## AgAuO2 (Pmna)
LDA results
remark: doubtful: it relaxed to a cell whose proportions differ from the given one's by over 8%
atomic volume: 13.8 Å³ per atom

## Hg4Mg2Se5S (Cm), (100) plane strained biaxially by -0.75%
r2SCAN+D4 results
atomic volume: 27.3 Å³ per atom